{"compound": "amorphous InGaZnO4", "system": "O atom (neighbours Zn at 1.97 Å (which has 4 O), Zn at 2.03 Å (4 O), In at 2.11 Å (6 O), In at 2.19 Å (6 O)), no defects, quench #1, broadening = 1 eV, energy calibrated to expt. ZnO peak", "method": "r²SCAN with a full core hole", "remark": "not checked against measurements; a learned potential made the glass", "peak cross-section of the O K-edge absorption (1st of 3 peaks) [Mb]": 1.09, "peak cross-section of the O K-edge absorption (2nd of 3 peaks) [Mb]": 0.84, "peak cross-section of the O K-edge absorption (3rd of 3 peaks) [Mb]": 0.58}
{"compound": "amorphous Ga2O3", "system": "O atom (neighbours Ga at 1.88 Å (which has 5 O), Ga at 1.92 Å (4 O), Ga at 1.99 Å (6 O)), no defects, quench #4, broadening = 1 eV, energy calibrated to expt. ZnO peak", "method": "LAK with a full core hole on r²SCAN geometries", "remark": "not checked against measurements; a learned potential made the glass", "peak cross-section of the O K-edge absorption (1st of 4 peaks) [Mb]": 1.00, "peak cross-section of the O K-edge absorption (2nd of 4 peaks) [Mb]": 0.75, "peak cross-section of the O K-edge absorption (3rd of 4 peaks) [Mb]": 0.71, "peak cross-section of the O K-edge absorption (4th of 4 peaks) [Mb]": 0.42}
{"compound": "In-Ga-Zn oxide (amorphous, 1:3:6 metal atomic ratio)", "system": "O atom (neighbours Ga at 1.86 Å (which has 4 O), Zn at 1.95 Å (4 O), In at 2.15 Å (5 O)), no defects, quench #1, broadening = 1 eV, energy calibrated to expt. ZnO peak", "method": "r²SCAN with a full core hole", "remark": "not checked against measurements; a learned potential made the glass", "peak cross-section of the O K-edge absorption (1st of 3 peaks) [Mb]": 0.90, "peak cross-section of the O K-edge absorption (2nd of 3 peaks) [Mb]": 0.88, "peak cross-section of the O K-edge absorption (3rd of 3 peaks) [Mb]": 0.51}
{"compound": "In-Ga-Zn oxide (amorphous, 2:1:2 metal atomic ratio)", "system": "O atom (of a hydroxyl; neighbours In at 2.12 Å (which has 6 O), Zn at 2.15 Å (5 O), In at 2.34 Å (6 O); H at 1.005 Å; 1.0 Å from the defect) at interstitial H (charge +1; as a hydroxyl; nearest metals In at 2.5 Å, In at 2.7 Å, In at 2.8 Å, Zn at 2.8 Å and In at 2.9 Å), broadening of 1 eV, energy axis shifted so the ZnO peak matches experiment", "method": "r²SCAN with half a core hole", "remark": "not checked against measurements; a learned potential made the glass; includes a lasting rearrangement of the glass", "peak cross-section of the O K-edge absorption (1st of 3 peaks) [Mb]": 0.67, "peak cross-section of the O K-edge absorption (2nd of 3 peaks) [Mb]": 0.79, "peak cross-section of the O K-edge absorption (3rd of 3 peaks) [Mb]": 1.17}